Relaxed structures from a DFT study of these cases:
- an N vacancy with added 2 H near the interface of Si3N4 on the polar faces of GaN
- an N vacancy near the interface of Si3N4 on the polar faces of GaN

They can include metastable forms and reference structures, such as a clean host or a free molecule. Learned potentials proposed many of the starting structures, and made any amorphous part.

A periodic cell (Ga75H23N145Si50, charge -3), relaxed in r2SCAN:
293
Lattice="11.4786 0 0 -0.4415 11.4701 0 -0.2932 -0.2245 23.9293" pbc="T T T"
H 7.165 10.322 0.024
N 10.16 1.198 0.424
N 0.034 6.605 0.526
N 9.173 4.38 0.673
N 6.119 4.96 0.749
N 1.674 0.417 0.827
N 6.971 1.953 0.773
N 3.821 2.698 0.829
N 0.751 3.54 0.824
N 3.047 5.766 0.836
N 2.152 8.846 0.822
N 10.523 9.617 0.771
N 4.295 11.077 0.79
N 8.284 7.343 0.908
N 5.245 8.064 0.878
N 7.392 10.394 1.005
Ga 8.721 2.472 1.256
Ga 10.122 7.819 1.338
Ga 9.214 10.961 1.312
Ga 0.38 1.655 1.36
Ga 5.677 3.156 1.412
Ga 10.936 4.855 1.417
Ga 4.738 6.248 1.409
Ga 1.773 7.017 1.361
Ga 0.82 10.17 1.382
Ga 6.517 0.276 1.468
Ga 3.353 0.889 1.461
Ga 2.566 4.08 1.453
Ga 7.837 5.546 1.45
Ga 3.899 9.324 1.493
Ga 6.978 8.603 1.552
N 0.328 1.747 3.33
N 8.757 2.518 3.268
N 10.941 4.835 3.334
N 1.67 7.093 3.339
N 10.078 7.848 3.298
N 9.188 10.942 3.287
N 6.504 0.211 3.408
N 3.447 0.958 3.402
N 5.625 3.27 3.363
N 2.544 4.013 3.393
N 7.846 5.558 3.369
N 4.787 6.323 3.377
N 3.883 9.371 3.405
N 0.787 10.127 3.352
N 6.97 8.62 3.452
Ga 1.652 0.457 3.984
Ga 10.053 1.249 3.974
Ga 6.984 2.013 3.978
Ga 3.873 2.75 4.026
Ga 0.776 3.52 3.994
Ga 9.182 4.277 3.987
Ga 6.077 5.04 4.025
Ga 2.997 5.815 3.989
Ga -0.079 6.607 4.007
Ga 8.322 7.345 4.011
Ga 2.095 8.866 4.014
Ga 10.496 9.651 3.966
Ga 7.426 10.435 4.008
Ga 5.2 8.091 4.058
Ga 4.315 11.166 4.055
N 10.045 1.255 5.935
N 6.963 2.019 5.943
N 0.782 3.549 5.946
N 9.181 4.304 5.941
N 10.486 9.666 5.924
N 1.653 0.486 5.95
N 3.87 2.78 5.972
N 6.076 5.063 5.97
N 2.987 5.832 5.952
N -0.096 6.608 5.955
N 8.3 7.368 5.951
N 5.189 8.125 5.99
N 2.101 8.895 5.959
N 7.407 10.436 5.957
N 4.308 11.185 5.993
Ga 6.52 0.241 6.606
Ga 3.417 1.002 6.605
Ga 0.33 1.771 6.586
Ga 8.719 2.525 6.591
Ga 5.634 3.277 6.615
Ga 2.545 4.053 6.614
Ga 10.946 4.82 6.597
Ga 7.849 5.581 6.571
Ga 4.744 6.336 6.611
Ga 1.675 7.114 6.6
Ga 10.062 7.893 6.588
Ga 6.965 8.649 6.583
Ga 3.858 9.403 6.614
Ga 0.77 10.171 6.591
Ga 9.172 10.943 6.583
N 0.32 1.803 8.541
N 8.701 2.547 8.549
N 7.84 5.611 8.508
N 1.675 7.143 8.549
N 10.054 7.924 8.537
N 6.946 8.666 8.531
N 9.154 10.962 8.535
N 6.499 0.249 8.566
N 3.414 1.027 8.55
N 5.621 3.295 8.568
N 2.545 4.069 8.578
N 10.952 4.845 8.556
N 4.734 6.359 8.558
N 3.845 9.415 8.556
N 0.762 10.182 8.55
Ga 9.164 4.346 9.138
Ga 8.284 7.395 9.136
Ga 1.642 0.512 9.157
Ga 10.038 1.275 9.168
Ga 6.937 2.029 9.226
Ga 0.794 3.564 9.238
Ga 6.08 5.089 9.161
Ga 2.967 5.855 9.225
Ga -0.092 6.652 9.157
Ga 5.181 8.15 9.171
Ga 2.088 8.922 9.223
Ga 10.473 9.71 9.207
Ga 7.391 10.446 9.175
Ga 4.273 11.202 9.181
Ga 3.861 2.796 9.256
N 1.612 0.53 11.063
N 10.014 1.289 11.108
N 9.167 4.39 11.073
N 6.092 5.112 11.083
N -0.082 6.7 11.091
N 8.294 7.424 11.064
N 5.182 8.162 11.122
N 7.376 10.445 11.133
N 4.233 11.181 11.114
N 6.934 2.017 11.207
N 3.863 2.796 11.22
N 0.797 3.591 11.238
N 2.953 5.884 11.176
N 2.079 8.95 11.202
N 10.436 9.761 11.194
Ga 6.428 0.196 11.749
Ga 8.727 2.601 11.697
Ga 10.941 4.922 11.66
Ga 7.827 5.663 11.721
Ga 4.749 6.36 11.729
Ga 10.047 7.946 11.733
Ga 6.957 8.654 11.727
Ga 3.353 0.988 11.822
Ga 0.309 1.768 11.795
Ga 3.865 9.402 11.801
Ga 0.746 10.265 11.794
Ga 9.081 11.033 11.799
Ga 5.636 3.345 11.852
Ga 2.581 4.108 11.946
Ga 1.65 7.169 11.86
H 3.153 0.703 13.337
H 0.262 1.514 13.332
H 0.727 10.387 13.411
N 9.021 2.91 13.549
N 10.832 5.224 13.62
N 4.807 6.38 13.632
N 9.969 7.835 13.645
N 6.988 8.342 13.645
N 5.732 11.121 13.561
N 5.752 3.764 13.697
N 8.104 5.758 13.659
N 2.952 4.338 13.818
H 6.635 4.253 13.835
N 1.36 7.352 13.799
N 9.11 -0.111 13.892
H 4.771 1.831 13.933
N 3.954 8.888 13.884
H 0.036 4.559 14.012
Si 9.184 4.535 14.094
Si 8.386 7.405 14.173
Si 5.429 7.79 14.246
H 4.17 9.837 14.215
Si 4.571 4.829 14.308
Si -0.231 6.882 14.294
H 0.513 2.593 14.408
H 9.45 10.867 14.368
Si 5.632 0.931 14.63
Si 7.074 10.954 14.593
Si 8.867 1.617 14.653
Si 2.382 8.383 14.747
N 7.294 1.207 15.185
N 0.62 3.293 15.15
Si 2.24 3.838 15.267
Si 1.093 10.316 15.274
N 1.651 0.581 15.456
N 10.826 10.42 15.67
N 10.177 1.692 15.827
N 3.411 2.637 15.824
N 9.26 4.226 15.752
N 5.711 7.629 15.947
N 8.49 7.782 15.895
N 4.691 0.229 15.993
N -0.366 6.753 16.044
N 6.688 10.098 16.014
Si 10.672 3.326 16.148
N 4.677 4.835 16.074
Si -0.008 0.63 16.166
Si 3.084 1.065 16.278
H 9.135 5 16.391
N 1.963 5.17 16.43
N 2.854 7.9 16.357
Si 7.081 8.506 16.507
Si 4.58 3.298 16.908
Si 9.833 7.532 16.931
H 6.44 1.961 17.025
Si 4.443 7.823 17.018
Si 5.33 10.731 17.008
N 1.394 9.99 17.1
Si 3.462 5.335 17.23
Si 0.514 5.674 17.163
Si -0.27 10.105 17.339
N 11.09 4.12 17.596
N 5.723 2.289 17.675
Si 2.588 9.073 17.749
N 4.335 9.449 17.67
N -0.142 0.24 17.938
N 2.6 1.284 17.907
H 6.844 5.987 17.851
N 10.345 8.846 17.976
N 9.428 6.366 18.111
N 6.891 0.053 18.218
N 3.55 3.916 18.177
N 4.14 6.583 18.184
N 7.132 8.681 18.214
H 2.082 0.525 18.322
H 8.751 2.066 18.601
N 0.64 6.665 18.615
Si 7.955 5.926 18.812
Si 2.714 2.658 18.907
Si 7.41 10.291 18.922
Si 10.076 3.812 19.027
Si 5.919 1.222 19.147
N 9.65 2.133 19.071
N 8.372 4.354 19.336
Si 10.396 0.624 19.363
Si 10.598 6.438 19.395
N 2.17 8.738 19.449
N 9.017 10.607 19.513
Si 10.142 9.229 19.67
Si 6.531 8.053 19.776
N 1.348 2.957 19.947
Si 4.315 6.191 19.885
N 4.997 -0.142 19.966
Si 1.635 7.169 19.99
N 3.864 2.212 20.083
N 10.949 4.886 20.067
N 5.462 4.824 20.186
N 2.596 5.763 20.305
N 7.527 6.779 20.274
N 9.927 7.702 20.337
N 4.932 7.843 20.347
N 6.426 2.405 20.364
Si 7.136 3.97 20.443
N 6.664 9.687 20.352
N 2.168 0.244 20.513
Si 1.147 4.566 20.616
N -0.004 9.824 20.633
Si 1.743 9.989 20.639
Si 3.797 0.671 20.8
Si 4.92 3.289 20.755
Si 4.805 9.675 20.84
Si 1.148 1.535 21.032
N 11.011 0.892 21.079
H -0.361 10.668 21.103
Si 8.723 7.303 21.49
H 0.2 8.161 21.537
N 0.727 7.289 21.575
N 3.163 9.826 21.725
Si 7.287 10.041 21.945
N 8.384 0.227 22.135
N 7.369 4.242 22.173
N 0.78 4.761 22.316
N 8.226 8.683 22.324
N 4.515 3.584 22.399
N 9.563 5.957 22.355
N 5.551 10.11 22.43
H 7.591 0.771 22.498
N 4.092 0.901 22.471
Si 9.837 1.192 22.494
N 1.678 2.245 22.519
N 10.121 2.977 22.501
H 5.498 6.066 22.536
Si -0.148 6.173 22.661
Si 8.973 4.336 22.838
Si 5.787 4.674 22.935
Si 3.423 2.362 23.046
Si 0.373 3.288 23.037
Si 4.068 10.797 22.984
H 1.921 8.622 23.73
H 10.166 9.385 23.678
H 7.932 7.286 23.829
H 4.985 7.897 23.787

A periodic cell (Ga75H23N145Si50, charge -1), relaxed in r2SCAN:
293
Lattice="11.4786 0 0 -0.4415 11.4701 0 -0.2932 -0.2245 23.9293" pbc="T T T"
H 7.169 10.328 0.027
N 10.152 1.209 0.444
N 0.026 6.603 0.548
N 9.176 4.379 0.688
N 1.673 0.42 0.84
N 6.979 1.955 0.79
N 3.828 2.699 0.838
N 0.753 3.542 0.836
N 6.12 4.965 0.753
N 3.046 5.768 0.85
N 2.154 8.847 0.825
N 10.525 9.619 0.774
N 4.298 11.081 0.798
N 8.289 7.341 0.918
N 5.248 8.067 0.882
N 7.397 10.398 1.009
Ga 8.724 2.484 1.247
Ga 10.12 7.823 1.337
Ga 9.214 10.958 1.305
Ga 0.387 1.662 1.363
Ga 5.679 3.163 1.406
Ga 10.942 4.856 1.416
Ga 7.833 5.546 1.449
Ga 4.741 6.25 1.403
Ga 1.774 7.019 1.361
Ga 0.825 10.171 1.378
Ga 6.515 0.273 1.463
Ga 3.358 0.891 1.456
Ga 2.572 4.078 1.453
Ga 6.982 8.605 1.546
Ga 3.902 9.327 1.49
N 0.331 1.75 3.332
N 8.769 2.515 3.26
N 10.945 4.839 3.332
N 1.672 7.095 3.34
N 10.082 7.849 3.297
N 9.193 10.943 3.282
N 6.509 0.211 3.405
N 3.451 0.959 3.401
N 5.632 3.272 3.361
N 2.549 4.014 3.394
N 7.851 5.555 3.37
N 4.792 6.325 3.374
N 6.976 8.619 3.448
N 3.887 9.371 3.404
N 0.79 10.128 3.35
Ga 1.657 0.459 3.978
Ga 10.06 1.247 3.975
Ga 6.987 2.012 3.964
Ga 3.879 2.75 4.022
Ga 0.783 3.524 3.989
Ga 9.187 4.277 3.979
Ga 6.077 5.042 4.021
Ga 3.002 5.816 3.983
Ga -0.073 6.61 4.008
Ga 8.324 7.343 4.005
Ga 2.099 8.868 4.011
Ga 10.502 9.652 3.959
Ga 7.428 10.434 3.999
Ga 5.205 8.092 4.053
Ga 4.319 11.166 4.051
N 1.653 0.488 5.941
N 10.046 1.256 5.927
N 6.969 2.021 5.927
N 0.782 3.552 5.936
N 9.184 4.303 5.926
N 2.989 5.835 5.943
N -0.095 6.61 5.949
N 8.304 7.37 5.941
N 10.486 9.668 5.911
N 7.411 10.438 5.944
N 3.872 2.781 5.964
N 6.079 5.065 5.961
N 5.192 8.126 5.981
N 2.102 8.898 5.952
N 4.311 11.187 5.985
Ga 6.524 0.243 6.597
Ga 3.42 1.003 6.599
Ga 0.333 1.774 6.581
Ga 8.722 2.526 6.588
Ga 5.638 3.278 6.607
Ga 2.548 4.056 6.607
Ga 10.947 4.822 6.592
Ga 7.852 5.583 6.563
Ga 4.747 6.338 6.607
Ga 1.679 7.116 6.597
Ga 10.064 7.896 6.585
Ga 6.967 8.65 6.577
Ga 3.861 9.404 6.61
Ga 0.772 10.172 6.585
Ga 9.173 10.944 6.579
N 6.504 0.25 8.549
N 3.417 1.026 8.537
N 0.321 1.804 8.526
N 8.705 2.548 8.535
N 10.954 4.844 8.541
N 7.846 5.611 8.492
N 4.737 6.358 8.546
N 1.676 7.143 8.538
N 10.057 7.925 8.525
N 6.95 8.667 8.517
N 3.848 9.415 8.544
N 0.762 10.181 8.535
N 9.157 10.961 8.521
N 5.626 3.294 8.553
N 2.547 4.07 8.562
Ga 9.166 4.347 9.136
Ga 8.286 7.395 9.133
Ga 1.644 0.512 9.151
Ga 10.04 1.275 9.164
Ga 6.94 2.029 9.221
Ga 3.863 2.796 9.248
Ga 0.797 3.566 9.232
Ga 6.083 5.09 9.156
Ga 2.97 5.856 9.222
Ga -0.09 6.652 9.154
Ga 5.183 8.15 9.168
Ga 2.091 8.923 9.22
Ga 10.474 9.711 9.206
Ga 7.394 10.445 9.173
Ga 4.276 11.202 9.177
N 1.611 0.53 11.048
N 10.014 1.289 11.097
N 9.168 4.389 11.062
N 6.094 5.115 11.07
N -0.083 6.7 11.081
N 8.294 7.425 11.052
N 5.181 8.164 11.111
N 7.377 10.446 11.122
N 4.235 11.182 11.103
N 6.934 2.018 11.192
N 3.863 2.8 11.203
N 0.796 3.593 11.221
N 2.953 5.885 11.166
N 2.079 8.952 11.187
N 10.434 9.76 11.179
Ga 6.429 0.196 11.749
Ga 8.728 2.601 11.697
Ga 10.941 4.922 11.662
Ga 7.829 5.665 11.721
Ga 4.75 6.36 11.729
Ga 10.046 7.945 11.733
Ga 6.956 8.654 11.726
Ga 3.353 0.991 11.813
Ga 0.311 1.769 11.788
Ga 5.636 3.347 11.846
Ga 3.865 9.404 11.804
Ga 0.746 10.266 11.793
Ga 9.081 11.034 11.802
Ga 2.582 4.109 11.944
Ga 1.65 7.172 11.859
H 3.146 0.715 13.325
H 0.266 1.514 13.32
H 0.715 10.376 13.392
N 9.023 2.909 13.542
N 10.835 5.222 13.614
N 8.105 5.757 13.649
N 4.804 6.379 13.627
N 9.969 7.835 13.639
N 6.986 8.34 13.637
N 5.733 11.118 13.553
N 5.75 3.765 13.685
N 2.949 4.333 13.812
H 6.634 4.25 13.829
N 1.359 7.354 13.79
N 9.114 -0.116 13.876
H 4.776 1.832 13.93
N 3.948 8.892 13.871
H 0.036 4.557 14.014
Si 9.185 4.534 14.092
Si 8.384 7.405 14.172
Si 5.427 7.789 14.244
H 4.165 9.838 14.211
Si 4.568 4.827 14.306
Si -0.231 6.883 14.294
H 0.51 2.59 14.414
H 9.453 10.864 14.36
Si 5.631 0.928 14.631
Si 7.075 10.95 14.588
Si 8.869 1.618 14.652
Si 2.378 8.384 14.745
N 7.297 1.202 15.177
N 0.616 3.294 15.151
Si 2.237 3.836 15.268
Si 1.092 10.31 15.308
N 1.649 0.576 15.463
N 9.261 4.227 15.748
N 10.822 10.419 15.685
N 10.175 1.69 15.83
N 3.409 2.635 15.825
N 5.708 7.629 15.943
N 8.488 7.779 15.893
N 4.691 0.226 15.992
N -0.367 6.753 16.044
N 6.688 10.096 16.01
N 4.672 4.831 16.073
Si -0.012 0.629 16.177
Si 10.67 3.326 16.152
Si 3.083 1.065 16.283
H 9.126 4.998 16.389
N 1.96 5.17 16.429
N 2.853 7.903 16.353
Si 7.08 8.504 16.506
Si 4.576 3.295 16.913
Si 9.829 7.531 16.932
H 6.437 1.959 17.033
Si 4.441 7.822 17.017
Si 5.329 10.728 17.008
N 1.387 9.984 17.115
Si 3.458 5.333 17.231
Si 0.512 5.673 17.166
Si -0.279 10.104 17.354
N 11.086 4.117 17.603
N 5.718 2.284 17.683
N 4.334 9.447 17.675
Si 2.588 9.07 17.757
N 2.601 1.281 17.915
H 6.835 5.985 17.861
N -0.146 0.239 17.957
N 10.337 8.842 17.986
N 9.424 6.364 18.113
N 6.891 0.048 18.222
N 3.545 3.915 18.183
N 4.135 6.582 18.186
N 7.13 8.678 18.216
H 2.082 0.521 18.327
H 8.754 2.06 18.627
N 0.637 6.663 18.623
Si 7.952 5.923 18.816
Si 2.705 2.657 18.913
Si 7.409 10.286 18.926
Si 10.076 3.809 19.037
Si 5.923 1.216 19.149
N 9.649 2.13 19.104
N 8.37 4.353 19.345
Si 10.388 0.616 19.381
Si 10.592 6.435 19.395
N 2.168 8.736 19.461
N 9.013 10.601 19.534
Si 10.14 9.223 19.679
Si 6.525 8.049 19.775
Si 4.309 6.191 19.887
N 4.995 -0.141 19.976
N 1.335 2.952 19.962
Si 1.63 7.168 19.998
N 3.845 2.22 20.105
N 10.944 4.887 20.079
N 5.459 4.826 20.202
N 2.589 5.761 20.316
N 7.524 6.779 20.282
N 9.928 7.695 20.349
N 6.419 2.403 20.372
Si 7.131 3.968 20.445
N 4.927 7.843 20.353
N 6.661 9.683 20.358
N 2.162 0.242 20.53
Si 1.143 4.568 20.619
N -0.007 9.819 20.647
Si 1.741 9.986 20.649
Si 3.793 0.675 20.805
Si 4.915 3.289 20.76
Si 4.803 9.671 20.844
N 11.003 0.885 21.124
Si 1.147 1.533 21.05
H -0.366 10.659 21.122
Si 8.718 7.302 21.492
N 0.725 7.295 21.6
H 0.195 8.166 21.552
N 3.162 9.822 21.74
Si 7.285 10.032 21.947
N 8.382 0.225 22.155
N 7.369 4.239 22.184
N 0.779 4.766 22.328
N 8.229 8.68 22.343
N 4.517 3.586 22.411
N 9.559 5.959 22.375
N 5.554 10.105 22.442
H 7.58 0.765 22.503
N 4.091 0.901 22.481
Si 9.815 1.21 22.488
N 1.676 2.245 22.54
N 10.119 2.981 22.522
H 5.503 6.079 22.549
Si -0.154 6.174 22.664
Si 8.971 4.341 22.843
Si 5.787 4.681 22.929
Si 3.426 2.364 23.048
Si 0.378 3.295 23.044
Si 4.07 10.796 22.982
H 1.925 8.62 23.733
H 10.158 9.375 23.682
H 7.941 7.286 23.837
H 4.99 7.903 23.791

A periodic cell (Ga75H23N145Si50, net moment 1 μB), relaxed in r2SCAN:
293
Lattice="11.4786 0 0 -0.4415 11.4701 0 -0.2932 -0.2245 23.9293" pbc="T T T"
H 7.193 10.325 0.022
N 10.158 1.228 0.437
N 0.031 6.624 0.544
N 9.184 4.401 0.685
N 1.68 0.433 0.84
N 6.986 1.969 0.793
N 3.834 2.714 0.841
N 0.759 3.562 0.835
N 6.126 4.982 0.759
N 2.16 8.86 0.827
N 10.531 9.635 0.775
N 4.303 11.094 0.79
N 3.051 5.78 0.857
N 8.296 7.356 0.918
N 5.255 8.081 0.886
N 7.405 10.409 1.006
Ga 8.732 2.499 1.241
Ga 10.126 7.839 1.338
Ga 9.222 10.973 1.302
Ga 0.394 1.678 1.356
Ga 5.686 3.176 1.406
Ga 10.948 4.874 1.415
Ga 4.746 6.264 1.407
Ga 1.779 7.033 1.362
Ga 0.832 10.184 1.378
Ga 6.523 0.282 1.454
Ga 3.365 0.903 1.454
Ga 2.578 4.09 1.458
Ga 7.841 5.561 1.451
Ga 6.989 8.618 1.548
Ga 3.909 9.34 1.489
N 0.34 1.754 3.33
N 8.779 2.519 3.261
N 10.953 4.845 3.334
N 1.679 7.101 3.346
N 10.089 7.856 3.302
N 9.201 10.948 3.284
N 6.517 0.212 3.402
N 3.459 0.961 3.402
N 5.64 3.275 3.365
N 2.556 4.017 3.4
N 7.859 5.561 3.373
N 4.8 6.329 3.379
N 3.894 9.374 3.407
N 0.798 10.133 3.353
N 6.984 8.623 3.453
Ga 1.664 0.463 3.975
Ga 10.071 1.25 3.974
Ga 6.997 2.012 3.956
Ga 3.886 2.75 4.02
Ga 0.789 3.525 3.987
Ga 9.195 4.281 3.975
Ga 6.086 5.044 4.017
Ga 3.01 5.821 3.981
Ga -0.066 6.615 4.007
Ga 8.332 7.346 4.007
Ga 2.106 8.873 4.013
Ga 10.511 9.658 3.961
Ga 7.437 10.437 3.996
Ga 4.328 11.169 4.048
Ga 5.213 8.095 4.054
N 1.662 0.482 5.946
N 10.062 1.248 5.934
N 6.981 2.011 5.927
N 0.787 3.542 5.941
N 9.192 4.299 5.927
N 3 5.831 5.948
N 8.313 7.363 5.949
N 10.497 9.666 5.921
N 7.422 10.431 5.947
N 3.879 2.771 5.969
N 6.089 5.056 5.96
N -0.087 6.606 5.954
N 5.2 8.115 5.99
N 2.108 8.896 5.961
N 4.319 11.178 5.989
Ga 6.533 0.231 6.59
Ga 3.427 0.991 6.598
Ga 0.347 1.763 6.59
Ga 8.737 2.518 6.577
Ga 5.649 3.268 6.59
Ga 2.554 4.05 6.596
Ga 10.956 4.815 6.584
Ga 7.858 5.574 6.562
Ga 4.76 6.323 6.606
Ga 1.688 7.11 6.592
Ga 10.073 7.893 6.583
Ga 6.976 8.644 6.575
Ga 3.87 9.393 6.608
Ga 0.78 10.172 6.593
Ga 9.182 10.937 6.582
N 3.426 1.004 8.547
N 8.726 2.533 8.529
N 5.638 3.27 8.542
N 10.963 4.83 8.538
N 7.846 5.591 8.5
N 1.688 7.127 8.539
N 10.067 7.918 8.53
N 6.958 8.651 8.523
N 9.163 10.948 8.535
N 6.512 0.226 8.552
N 0.343 1.78 8.551
N 2.55 4.058 8.557
N 4.758 6.321 8.559
N 3.859 9.389 8.55
N 0.773 10.18 8.56
Ga 9.178 4.333 9.126
Ga -0.083 6.638 9.141
Ga 8.295 7.377 9.123
Ga 1.667 0.5 9.194
Ga 10.053 1.259 9.168
Ga 6.963 2.009 9.181
Ga 3.868 2.783 9.21
Ga 0.803 3.553 9.228
Ga 6.098 5.046 9.166
Ga 2.98 5.838 9.212
Ga 5.195 8.117 9.157
Ga 2.097 8.906 9.211
Ga 10.481 9.703 9.213
Ga 7.401 10.426 9.178
Ga 4.284 11.176 9.172
N 8.297 7.395 11.042
N 1.661 0.521 11.13
N 10.031 1.273 11.107
N 9.18 4.376 11.053
N 6.108 5.014 11.122
N -0.08 6.685 11.067
N 5.189 8.092 11.105
N 7.374 10.421 11.147
N 4.238 11.134 11.11
N 6.967 1.991 11.152
N 3.865 2.794 11.167
N 0.804 3.579 11.225
N 2.965 5.862 11.167
N 2.079 8.925 11.19
N 10.444 9.76 11.206
Ga 6.434 0.191 11.719
Ga 8.752 2.594 11.683
Ga 10.944 4.912 11.656
Ga 7.845 5.639 11.733
Ga 4.765 6.285 11.725
Ga 10.048 7.929 11.719
Ga 6.958 8.614 11.714
Ga 3.416 0.994 11.835
Ga 0.319 1.764 11.813
Ga 5.637 3.236 11.773
Ga 1.648 7.14 11.832
Ga 3.873 9.336 11.776
Ga 0.761 10.239 11.802
Ga 9.075 11.031 11.827
Ga 2.58 4.092 11.928
H 0.237 1.533 13.347
H 3.542 1.045 13.403
N 8.984 2.943 13.534
H 0.756 10.316 13.452
N 6.114 0.026 13.564
N 10.821 5.23 13.6
N 5.003 6.115 13.619
N 9.97 7.838 13.619
N 6.961 8.281 13.605
N 8.092 5.761 13.654
N 2.96 4.292 13.804
N 1.37 7.292 13.765
N 3.993 8.701 13.826
N 9.054 -0.042 13.901
N 5.596 3.13 13.881
H 0.019 4.566 14.013
H 6.571 3.4 14.067
Si 9.178 4.56 14.092
Si 8.386 7.414 14.158
Si 5.474 7.617 14.228
H 4.246 9.627 14.202
Si -0.243 6.882 14.283
H 0.498 2.637 14.424
Si 4.566 4.651 14.368
H 9.36 10.909 14.415
Si 5.691 1.35 14.637
Si 6.99 11.154 14.612
Si 8.906 1.686 14.684
Si 2.386 8.292 14.73
H 2.612 10.348 14.745
N 0.593 3.368 15.135
Si 1.114 10.409 15.218
N 7.337 1.359 15.288
Si 2.206 3.881 15.275
N 1.609 0.687 15.449
N 10.808 10.497 15.635
N 10.189 1.753 15.847
N 3.4 2.71 15.839
N 9.25 4.258 15.75
N 4.733 0.473 15.935
N 5.718 7.634 15.931
N 8.485 7.838 15.865
N 6.625 10.161 15.931
N -0.376 6.774 16.026
N 4.722 4.819 16.097
Si -0.013 0.681 16.18
Si 10.669 3.384 16.167
Si 3.057 1.136 16.26
N 2.856 7.909 16.342
H 9.094 5.03 16.387
N 1.974 5.226 16.408
Si 7.067 8.575 16.454
Si 9.82 7.564 16.913
Si 5.317 10.851 16.939
Si 4.557 3.32 16.988
Si 4.454 7.885 16.999
N 1.383 10.008 16.999
H 6.473 2.075 17.105
Si 3.471 5.381 17.224
Si 0.518 5.721 17.159
Si -0.283 10.13 17.285
N -0.376 4.168 17.605
N 4.303 9.552 17.56
N 5.728 2.362 17.744
Si 2.574 9.129 17.705
H 6.839 6.006 17.843
N -0.124 0.259 17.944
N 2.6 1.331 17.904
N 10.342 8.878 17.948
N 9.421 6.398 18.094
N 6.885 0.105 18.192
N 3.51 3.974 18.201
N 4.157 6.633 18.165
N 7.107 8.745 18.167
H 2.066 0.576 18.308
H 8.767 2.099 18.63
N 0.638 6.711 18.605
Si 7.951 5.953 18.803
Si 2.692 2.695 18.928
Si 7.401 10.338 18.898
Si 10.086 3.849 19.042
N 9.675 2.167 19.083
Si 5.929 1.251 19.17
N 8.377 4.387 19.346
Si 10.403 0.646 19.365
Si 10.592 6.479 19.379
N 2.165 8.795 19.409
N 9.012 10.641 19.499
Si 10.142 9.266 19.643
Si 6.529 8.099 19.739
Si 4.317 6.233 19.875
N 4.999 -0.105 19.968
N 1.329 2.993 19.969
Si 1.633 7.221 19.976
N 3.852 2.257 20.099
N 10.951 4.937 20.074
N 5.46 4.86 20.195
N 2.595 5.817 20.3
N 7.524 6.829 20.253
N 9.925 7.741 20.323
N 4.929 7.894 20.316
N 6.667 9.729 20.333
N 6.428 2.434 20.395
Si 7.137 4.003 20.45
N 2.164 0.287 20.516
Si 1.147 4.615 20.619
N -0.003 9.858 20.611
Si 1.742 10.031 20.621
Si 3.795 0.709 20.801
Si 4.919 3.325 20.768
Si 4.805 9.707 20.831
N 11.005 0.914 21.116
Si 1.145 1.566 21.054
H -0.368 10.684 21.105
Si 8.719 7.345 21.474
H 0.186 8.203 21.53
N 0.723 7.337 21.579
N 3.161 9.855 21.714
Si 7.287 10.07 21.93
N 8.382 0.261 22.141
N 7.373 4.282 22.185
N 0.785 4.803 22.327
N 8.228 8.718 22.328
N 4.518 3.617 22.416
N 9.562 5.999 22.363
N 5.555 10.134 22.425
H 7.579 0.803 22.483
N 4.093 0.927 22.477
Si 9.818 1.24 22.481
N 1.68 2.275 22.541
N 10.126 3.014 22.515
H 5.498 6.108 22.558
Si -0.151 6.212 22.656
Si 8.977 4.377 22.839
Si 5.789 4.711 22.938
Si 0.384 3.329 23.042
Si 4.07 10.819 22.973
Si 3.43 2.389 23.05
H 1.929 8.633 23.734
H 10.166 9.391 23.683
H 7.949 7.294 23.837
H 4.998 7.912 23.796
